Computed values

## amorphous Si2N2O with 1.7 NH2, 3.4 OH and 3.4 NH per nm², etch step (*O)Si(OH)3 + H2O(g) → *OH + Si(OH)4(g) (H2O breaking the last Si-O back bond; once the site has reacted with 2 H2O), at the Si that starts bonded to O at 1.62, O at 1.63, O at 1.63 and O at 1.68 Å, whose 1.68 Å bond breaks, 1.18 nm² cell
r2SCAN+rVV10 results
remark: its edge-sharing tetrahedra may be unusually reactive; one patch of a glass that a learned potential made; one site of one small amorphous model; the product has a lower form; the surface is metastable, as it has a lower form
length of the newly formed O–H bond in the product: 0.97 Å